Relaxed structures from a DFT study of interstitial Si near the interface of SiO2 on Si3N4

They can include metastable forms and reference structures, such as a clean host or a free molecule. Learned potentials proposed many of the starting structures, and made any amorphous part.

A periodic cell (H22N162O150Si195, charge +1, net moment 1 μB), relaxed in HSE06:
529
Lattice="11.3 11.3 0 -11.3 11.3 0 0.0291 0.0511 25.4063" pbc="T T T"
O 6.302 10.114 0.107
Si -4.437 8.629 0.246
Si 6.871 8.598 0.228
O -5.006 10.147 0.154
N 1.786 6.455 0.342
Si -8.092 9.734 0.325
Si 3.222 9.694 0.282
O -0.798 10.583 0.32
O 10.499 10.578 0.341
N 1.787 17.785 0.347
O -2.296 5.896 0.366
N -0.585 7.864 0.435
O -2.301 17.208 0.366
N -0.584 19.172 0.445
Si -1.647 2.247 0.702
Si -1.679 13.548 0.692
O 5.001 5.895 0.793
N 4.194 8.336 0.799
N -7.109 8.372 0.814
O 4.993 17.229 0.783
N 1.682 9.248 0.866
O -0.232 14.25 0.939
N 1.676 20.566 0.908
O -0.203 2.947 0.965
N 3.783 11.114 1.048
Si 1.146 13.338 1.047
Si 1.163 2.017 1.079
N -7.53 11.144 1.117
Si -5.162 16.079 1.09
Si 6.124 16.106 1.069
Si 5.518 10.893 1.246
N -2.989 3.088 1.281
Si 3.487 3.825 1.339
Si -5.798 10.904 1.305
N -3.009 14.386 1.306
Si 3.474 15.155 1.317
Si -1.293 6.613 1.409
Si -1.292 17.916 1.412
N -5.033 12.325 1.65
N 6.283 12.325 1.563
O -8.738 13.837 1.701
O 2.543 13.87 1.668
N -6.206 14.802 1.743
N 5.087 14.814 1.688
N 6.636 7.941 1.817
N -4.676 7.962 1.828
N -2.036 12.165 1.829
N 9.28 12.171 1.845
Si -0.676 11.126 1.873
Si 10.63 11.117 1.897
N -0.1 5.506 2.007
Si 1.522 6.124 1.964
N -0.094 16.815 2.003
Si 1.523 17.449 1.969
Si -3.524 12.887 2.092
Si 7.781 12.884 2.054
N 0.679 0.88 2.239
N 0.679 12.185 2.194
N 2.715 4.96 2.343
N 2.723 16.296 2.333
N -4.193 5.279 2.426
Si -6.271 8.409 2.375
Si 5.041 8.393 2.352
N -4.183 16.57 2.441
Si 1.306 9.183 2.56
Si 1.309 20.48 2.606
Si -5.778 13.448 2.746
Si 5.519 13.444 2.652
Si -3.273 3.883 2.784
N -0.308 9.774 2.849
N -6.104 10.044 2.819
N 5.216 10.034 2.764
Si 3.759 10.978 2.828
Si -3.261 15.183 2.816
Si -3.905 6.923 2.949
N -2.15 7.103 2.899
H -1.021 9.059 2.94
Si -7.549 11.012 2.91
Si -3.897 18.211 2.949
N -2.145 18.397 2.91
N -0.314 21.065 2.88
H -1.027 20.349 2.957
N 1.47 7.535 3.069
N 1.496 18.83 3.109
N -4.218 13.837 3.433
N 7.063 13.828 3.383
Si -0.328 4.616 3.456
H 3.627 6.875 3.452
N -8.925 10.182 3.548
N 2.397 10.159 3.504
N 4.309 12.522 3.518
Si -0.314 15.92 3.453
H 3.662 18.129 3.454
N -1.824 3.852 3.734
N -6.895 7.471 3.684
N 4.408 7.472 3.672
N -6.995 12.56 3.656
N 0.882 14.727 3.725
N -1.802 15.148 3.744
Si 0.705 1.694 3.844
N 0.868 3.425 3.751
Si 0.697 12.998 3.794
Si 2.39 15.55 3.825
Si 2.373 4.237 3.852
H -1.576 1.869 4.102
H -1.579 13.167 4.09
N -0.835 12.583 4.437
N -0.837 1.303 4.487
Si -1.644 6.721 4.534
Si -1.628 18.012 4.544
N -0.143 5.992 4.649
N 6.826 7.349 4.577
N -4.467 7.391 4.576
N -0.123 17.288 4.647
N 2.41 5.667 4.732
Si 1.338 6.917 4.711
N 1.955 12.433 4.843
N 3.52 14.792 4.83
N 2.433 16.903 4.807
Si 1.382 18.173 4.751
N -9.349 12.443 4.927
Si 3.518 13.132 4.926
N 3.415 3.521 5.008
N -2.858 5.562 5.136
Si 5.239 7.184 5.142
Si -9.42 10.721 5.129
Si 1.903 10.716 5.082
Si -7.781 13.159 5.117
Si -6.051 7.205 5.15
H 7.424 13.735 5.154
H -3.871 13.774 5.217
N -2.827 16.846 5.153
Si -2.281 4.016 5.443
Si -2.233 15.308 5.467
N 0.34 10.426 5.674
N 0.302 21.751 5.718
N -2.026 7.797 5.841
Si -1.007 11.624 5.779
Si 10.261 11.634 5.815
N -2.042 19.089 5.841
Si -3.508 6.872 5.919
N 8.056 13.985 5.929
Si -3.512 18.139 5.921
Si 3.294 4.988 5.963
N 4.857 5.656 6.02
N -3.221 14.015 5.975
Si 3.396 16.154 5.991
N 4.913 16.963 5.997
N 1.853 7.712 6.193
N 1.875 18.964 6.238
N -8.248 10.134 6.273
N 3.086 10.172 6.26
N -2.368 10.701 6.282
N 8.893 10.698 6.29
H -0.348 16.211 6.327
H -0.453 4.957 6.354
H -5.754 10.665 6.447
N 5.053 8.267 6.528
N 4.191 12.842 6.497
N -1.13 4.258 6.645
N -6.233 8.273 6.553
H 5.548 10.658 6.566
N -1.042 15.54 6.633
N -7.129 12.829 6.696
Si -7.943 8.506 6.81
Si 3.351 8.53 6.771
Si -1.998 9.102 6.89
Si -2.022 20.384 6.892
Si -7.03 11.126 6.985
Si 4.262 11.199 6.998
N -0.552 12.166 7.316
N -0.634 0.855 7.398
N 2.254 5.184 7.371
N -4.271 6.588 7.407
Si 0.368 10.652 7.375
N 2.352 16.411 7.424
Si -5.515 16.564 7.428
Si 5.819 16.622 7.422
N -4.309 17.847 7.392
Si 0.321 21.931 7.42
Si 7.445 13.794 7.507
Si 4.459 14.213 7.515
Si -3.813 13.801 7.564
N 6.084 14.865 7.638
Si 1.814 6.815 7.729
N 7.659 9.149 7.713
N -3.597 9.183 7.739
Si 7.91 10.871 7.731
N -5.232 14.843 7.659
Si 6.299 8.117 7.826
Si -4.965 8.162 7.849
Si -3.308 10.914 7.757
Si 1.883 18.035 7.755
N -4.498 12.185 7.931
N -0.529 9.305 7.953
N 6.782 12.214 7.984
N -0.558 20.561 7.964
N -9.691 11.512 8.149
N 1.641 11.518 8.148
Si -6.626 13.85 8.087
Si -1.057 3.802 8.249
Si -0.973 15.076 8.237
N 0.57 3.159 8.312
N 3.156 7.709 8.308
N 0.678 14.438 8.297
N 3.192 18.973 8.342
Si 0.536 1.5 8.438
Si 0.542 12.789 8.424
N -2.419 2.728 8.511
N -2.336 14.028 8.508
Si 1.948 4.081 8.632
N -7.092 10.854 8.715
Si 2.084 15.287 8.687
N 4.881 5.537 8.838
N 4.189 11.126 8.757
N 3.45 14.261 8.92
N -8.048 14.396 8.87
N 4.948 16.854 8.86
N 0.59 6.989 8.951
N 0.634 18.218 8.953
N 8.869 11.089 9.157
N -2.413 11.181 9.198
Si -5.638 11.686 9.242
Si 0.257 8.645 9.308
Si 5.673 11.765 9.319
Si 0.256 19.863 9.291
Si 4.271 7.009 9.423
N 5.588 8.139 9.437
Si -8.713 10.969 9.43
Si 9.415 12.679 9.434
Si -6.969 7.025 9.454
N -5.662 8.168 9.468
Si 2.572 11.053 9.48
N -1.085 4.875 9.578
Si -1.877 12.775 9.593
N -1.009 16.125 9.591
H -6.047 16.285 9.601
H 5.37 16.317 9.61
N -6.225 13.168 9.712
H -1.999 5.134 9.922
N 1.719 9.593 9.883
N 1.689 20.845 9.855
N -0.263 1.239 9.979
N -0.198 12.569 9.986
H -1.85 16.074 10.145
N 1.689 4.843 10.162
Si 0.242 5.77 10.196
N 6.473 10.576 10.218
N 1.791 16.09 10.191
Si 0.316 17.002 10.206
N -4.827 10.673 10.304
N 5.409 13.099 10.37
Si -7.757 13.609 10.407
Si 3.701 13.59 10.522
Si 8.037 11.053 10.618
Si -3.243 11.207 10.685
N -8.931 12.311 10.653
N 2.435 12.357 10.71
Si 5.86 9.104 10.821
Si -5.417 9.161 10.848
Si 6.811 14.09 10.806
N -0.379 8.726 10.897
N 8.276 12.854 10.881
N -0.387 19.952 10.881
N 3.846 6.498 11.021
H -2.49 7.098 11.023
N -2.85 12.905 10.982
H -2.473 18.281 11.039
N 3.903 17.81 11.052
Si 2.908 5.031 11.348
Si 0.635 0.847 11.362
Si 0.656 12.204 11.402
Si 2.98 16.345 11.388
Si 1.186 9.249 11.474
Si 1.174 20.504 11.453
N -7.659 14.782 11.704
N -0.136 6.288 11.829
Si -1.319 7.585 11.768
N 3.711 14.811 11.769
N -0.081 17.528 11.838
Si -1.299 18.793 11.758
O -4.236 8.773 11.927
O 7.077 8.753 11.885
N -6.813 9.193 11.916
N 4.489 9.161 11.905
N -2.59 10.792 12.242
N 8.715 10.77 12.176
Si 3.757 7.635 12.311
Si -7.513 7.661 12.329
N -10.373 10.672 12.258
N 0.962 10.713 12.284
N 2.042 8.039 12.4
Si 9.054 12.465 12.444
N 2.054 19.331 12.4
Si -2.216 12.505 12.499
N -0.57 1.604 12.555
N -0.508 12.93 12.612
O 2.218 5.438 12.773
O 2.282 16.744 12.81
Si 1.146 6.644 12.929
O -5.728 16.044 12.93
Si 1.183 17.926 12.944
Si 7.451 9.933 12.982
Si -3.855 9.968 13.007
N -5.208 11.089 13.034
N 6.104 11.065 13.001
O 5.603 16.062 13.007
Si -6.802 14.838 13.249
N -1.68 8.2 13.323
Si 4.628 10.233 13.301
Si -6.679 10.263 13.317
Si 4.521 14.872 13.333
N -1.69 19.443 13.295
H -1.118 9.021 13.522
O -8.047 11.121 13.498
O 3.29 11.121 13.51
H -1.075 20.213 13.534
O 7.99 12.984 13.565
O -5.91 13.554 13.594
O 5.401 13.554 13.621
N 4.645 7.058 13.746
O -3.267 12.981 13.667
N -6.629 7.09 13.772
Si -9.607 10.752 13.778
Si 1.722 10.771 13.802
O -3.83 6.785 13.897
Si -5.306 17.262 13.908
O -3.862 18.057 13.869
Si -5.276 6.007 13.953
Si 6.489 12.437 13.95
Si -4.792 12.474 13.956
Si 0.06 1.89 14.112
O 1.098 3.113 14.205
Si 0.123 13.211 14.155
O 1.181 14.42 14.236
O 0.834 6.912 14.507
Si -2.877 7.975 14.528
O 0.842 18.204 14.513
Si -2.886 19.225 14.5
O 3.544 3.729 14.588
N 7.593 9.446 14.623
O -10.391 11.894 14.563
O 0.961 11.905 14.621
N -3.724 9.472 14.653
O 1.521 9.453 14.676
O 3.598 15.052 14.68
O 1.482 20.749 14.675
N 4.878 9.547 14.881
N -6.444 9.583 14.904
O -1.127 2.086 15.164
Si 4.518 7.925 15.237
O -1.046 13.455 15.216
Si -6.778 7.959 15.26
O -5.109 16.468 15.314
Si 2.194 3.299 15.407
O -5.077 5.207 15.356
Si 1.528 8.047 15.455
O 6.433 11.822 15.451
O -4.898 11.862 15.469
Si 2.231 14.609 15.471
Si 1.525 19.347 15.463
Si -5.003 10.225 15.635
Si 6.308 10.182 15.627
O 3.049 7.656 15.823
O 3.048 18.973 15.827
O -2.193 19.051 15.942
O -2.185 7.787 15.969
O -8.921 13.182 16.224
O 5.633 7.404 16.318
O 2.414 13.191 16.281
O 1.511 4.383 16.447
O -5.676 7.434 16.352
O 1.527 15.688 16.498
Si -4.97 6.011 16.748
Si -4.976 17.271 16.709
Si -1.094 1.972 16.773
O -0.803 5.824 16.838
Si -1.06 13.287 16.817
O -0.81 17.095 16.835
O 0.816 8.262 16.875
O 0.817 19.552 16.887
O -5.129 9.99 17.242
O 6.169 9.976 17.235
O -2.548 12.843 17.179
O 8.729 12.833 17.175
Si -2.01 18.095 17.234
O 0.069 0.974 17.255
Si -2 6.822 17.25
O 0.087 12.264 17.287
O -3.486 17.409 17.329
O -0.762 3.379 17.441
Si 0.185 4.669 17.383
O -3.481 6.148 17.369
Si -9.626 12.206 17.368
Si 1.69 12.201 17.402
Si 0.196 15.977 17.425
O -9.349 10.586 17.482
O 1.973 10.581 17.497
O -0.72 14.667 17.544
O -5.835 16.427 17.738
O 5.468 16.45 17.762
Si 1.218 9.259 18.104
Si 1.212 20.562 18.109
O -6.616 14.09 18.373
O 4.681 14.105 18.379
Si -5.462 10.781 18.625
Si 5.835 10.773 18.621
Si -3.327 13.095 18.561
Si 7.964 13.095 18.564
O -4.022 14.558 18.582
O 7.271 14.558 18.591
O -1.65 18.825 18.646
O -1.629 7.533 18.667
O -0.2 9.713 18.744
O -4.471 12.017 18.729
O 6.83 12.006 18.725
O -9.037 12.881 18.716
Si -5.5 15.208 18.73
Si 5.798 15.222 18.744
O -0.215 21.005 18.739
O -6.923 11.461 18.753
O 4.384 11.471 18.755
O 2.266 12.871 18.76
O 0.556 5.034 18.893
O 0.564 16.413 18.917
Si -7.474 12.941 19.126
Si 3.835 12.951 19.142
O 2.092 8.386 19.18
O 2.092 19.715 19.201
Si -1.33 20.149 19.547
Si -1.319 8.864 19.555
O -2.253 12.807 19.722
O 9.039 12.809 19.724
O -2.736 9.594 19.781
O 8.552 9.575 19.775
O -5.262 9.844 19.936
O 6.029 9.831 19.927
O 3.823 6.544 20.205
O -5.566 15.916 20.171
O 5.737 15.931 20.185
O 3.839 17.885 20.219
Si 0.722 4.942 20.493
Si 2.49 7.449 20.462
Si 0.736 16.283 20.514
Si 2.505 18.786 20.488
O 1.832 3.792 20.728
O -7.386 13.396 20.67
O 3.936 13.424 20.679
O 1.844 15.124 20.722
O 1.294 6.419 20.891
Si 7.361 9.832 20.858
Si -3.929 9.85 20.863
O 1.318 17.752 20.932
Si 4.828 5.597 21.077
O -0.696 8.754 21.058
Si 4.838 16.926 21.086
O -0.705 20.045 21.053
O -0.654 4.52 21.292
Si -2.334 12.296 21.255
Si 8.956 12.283 21.252
O -0.645 15.857 21.302
Si 3.125 3.224 21.512
O -3.636 11.331 21.505
O 7.655 11.314 21.498
Si 3.137 14.556 21.509
O -1.065 11.367 21.622
O 10.227 11.356 21.606
O 2.852 8.431 21.706
O 2.87 19.771 21.733
O 3.987 4.523 21.958
O -5.502 6.54 21.982
O 5.783 6.519 21.97
O -4.029 8.715 22.012
O 7.259 8.693 22.004
O -2.34 13.713 22.042
O 3.99 15.858 21.965
Si -0.467 9.961 22.145
O 8.952 13.692 22.053
Si -0.47 21.256 22.138
O -10.194 10.269 22.367
O 1.112 10.255 22.376
Si -1.264 3.534 22.467
Si -1.258 14.855 22.463
O -8.648 13.739 22.817
O 2.662 13.774 22.813
Si -4.486 7.408 22.877
Si 6.807 7.38 22.864
O -0.024 2.666 23.011
Si -9.123 9.222 22.975
Si 2.173 9.182 22.953
O -0.014 13.984 22.989
O -3.208 6.49 23.283
O -3.215 17.762 23.267
O -1.177 9.456 23.5
O -1.174 20.766 23.503
Si 1.401 2.918 23.688
O -1.974 4.324 23.692
Si 1.405 14.252 23.672
O -1.963 15.623 23.706
O 1.442 15.932 23.741
O 1.45 4.595 23.753
O 1.261 8.126 23.785
O 1.263 19.469 23.808
O 3.673 6.514 24.009
O 3.221 9.787 24.041
O 3.663 17.862 24.007
O -8.1 9.845 24.081
Si -2.968 5.362 24.434
N -5.191 7.792 24.392
N 6.114 7.751 24.386
Si -2.969 16.656 24.439
Si 2.535 5.48 24.586
Si 2.525 16.821 24.576
H -1.727 1.806 24.74
H -1.777 13.117 24.726
O 1.502 1.874 24.925
O 1.497 13.199 24.899
O -4.378 4.767 25.015
O -4.371 16.049 25.028
Si 4.709 7.131 25.128
Si -6.6 7.174 25.13
Si -1.346 9.264 25.089
Si -1.344 20.565 25.091
O 3.346 4.216 25.198
O 3.338 15.555 25.178
O 8.441 8.871 25.347
Si 1.068 7.974 25.376
O -2.863 8.89 25.365
Si 1.069 19.304 25.397
